Q: What does SevenNet-0 (machine-learned potential) give for Sn4Ge2SeTe5 [P3m1]?
A: The elastic modulus C11 is 51.71 GPa, the elastic modulus C12 is 22.44 GPa, the elastic modulus C13 is 22.47 GPa, the elastic modulus C33 is 36.18 GPa and the elastic modulus C44 is -8.01 GPa.

Task: estimate the PET-OMAD-S (machine-learned potential) result for CaMgW₂Se₈ [I4̄, #82].
Answer: elastic modulus C11 54.91 GPa, elastic modulus C12 48.69 GPa, elastic modulus C13 30.50 GPa, elastic modulus C33 28.72 GPa and elastic modulus C44 1.36 GPa